Calculated properties

crystal	system	functional	remark	result	observed
O as an interstitial at the interface of ScSi(010) on Si(001)	1.69×10¹⁴ per cm²	r2SCAN	the Fermi level reaches a band edge; an idealized interface; this method failed its lab check	Schottky barrier height for electrons -0.02 eV; p-type Schottky barrier height 0.80 eV	-
Ag(001) coating on SiC(110) (zinc blende structure)	-	r2SCAN+rVV10 with HSE06 band edges	-	n-type Schottky barrier height 0.58 eV	Ag on SiC (6H): Schottky barrier for electrons 1.5 eV (n-type, interface layer suspected, C-V)
L12 ScRh3(111)/trigonal PtS2(0001) Schottky contact	-	r2SCAN+rVV10 with HSE06 band edges	this method failed a lab check: a barrier's change between two metals on one substrate	n-type Schottky barrier height 0.64 eV; p-type Schottky barrier height 0.56 eV	-
P6422 TaSi2(10-11) on Imm2 SrSi6N8(010)	-	r2SCAN+rVV10 with HSE06 band edges	this method failed a lab check: a barrier's change between two metals on one substrate	n-type Schottky barrier height 2.26 eV; p-type Schottky barrier height 2.18 eV	-
amorphous LaO0.91N0.39/GaN interface	-	r2SCAN with hybrid band edges	a learned potential made the glass; this method failed a lab check: barrier for electrons	electron injection barrier 0.331 eV	-
Na–c-BN(110) interface	-	r2SCAN with HSE06 band edges	this method failed its lab check	n-type Schottky barrier height 1.34 eV; p-type Schottky barrier height 4.44 eV	-
MgY–6H-SiC(000-1) interface	-	r2SCAN with HSE06 band edges	this method failed its lab check	n-type Schottky barrier height 1.38 eV; p-type Schottky barrier height 1.53 eV	-
P21/m TaSe3(10-1) on Fm-3m SrF2(111)	-	r2SCAN+rVV10 with HSE06 band edges	this method failed a lab check: a barrier's change between two metals on one substrate	n-type Schottky barrier height 5.04 eV; p-type Schottky barrier height 4.03 eV	-
Nb(110) coating on BeAl2O4(101) (olivine type)	-	r2SCAN+rVV10 with HSE06 band edges	-	n-type Schottky barrier height 4.03 eV	-
monolayer WS2 on TiN(110)	-	r2SCAN+rVV10 with HSE06 band edges	this method failed a lab check: a barrier's change between two contacts, against spectra	n-type Schottky barrier height 0.318 eV; p-type Schottky barrier height 1.748 eV	-
Ti2Cu3–Ge(110) interface	-	r2SCAN with HSE06 band edges	this method failed its lab check	n-type Schottky barrier height 0.55 eV; p-type Schottky barrier height 0.10 eV	-
tetragonal Hf3Ge(100)/rhombohedral La4Ti3O12(10-14) Schottky contact	-	r2SCAN+rVV10 with HSE06 band edges	this method failed a lab check: a barrier's change between two metals on one substrate	n-type Schottky barrier height 0.53 eV; p-type Schottky barrier height 3.97 eV	-
amorphous Si1O1.71N0.19 on 4H-SiC	-	r2SCAN with hybrid band edges	a learned potential made the glass; this method failed a lab check: barrier for electrons	electron injection barrier 3.139 eV	-
Cd(0001) coating on BeAl2O4(100) (olivine type)	-	r2SCAN+rVV10 with HSE06 band edges	-	n-type Schottky barrier height 4.35 eV	-
Pt(001) on BeAl2O4(101) (olivine structure)	-	r2SCAN+rVV10 with HSE06 band edges	-	n-type Schottky barrier height 5.25 eV	-
Ag(111) on SnO2(110) (rutile structure)	-	r2SCAN+rVV10 with HSE06 band edges	-	n-type Schottky barrier height -0.34 eV	Ag on SnO2: Schottky barrier for electrons 0.65 eV (298 K, photoresponse)